m-hafnium(IV) oxide, substitutional Au impurity at the Hf site, net spin 0 μB at charge -1 and 1 μB at charge -2 | HISS (remark: such values missed their lab check) | emission width at 0 K (electron capture at charge -1): 0.64 eV
wurtzite GaN (space group P63mc), Ge on N's site, net spin 3 μB at charge +2 and 2 μB at charge +1, in a metastable form at charge +1 | DD-r²SCAN (remark: such values missed their lab check) | emission width at 0 K (hole capture at charge +1): 0.37 eV
zincblende SiGe, Ge vacancy, an ordered alloy, net spin 1 μB at charge -1 and 2 μB at charge -2 | HISS (remark: the same atoms are lower as another defect; the spin is unsure; a lower electronic state was found; such values missed their lab check) | emission width at 0 K (hole capture at charge -2): 0.11 eV
InGaZnO4 (space group P2/m), vacancy of O next to a vacancy of O, with its cations ordered, on the O site with 1 Ga + 3 In neighbours at a mean 2.15 Å and the O site with 1 Ga + 3 In neighbours at a mean 2.15 Å, net spin 1 μB at charge +3 and 0 μB at charge +2 | HISS (remark: one charge is never the lowest (negative U); an unsure charge correction; such values missed their lab check) | emission width at 0 K (electron capture at charge +3): 0.39 eV | emission width at 0 K (hole capture at charge +2): 0.43 eV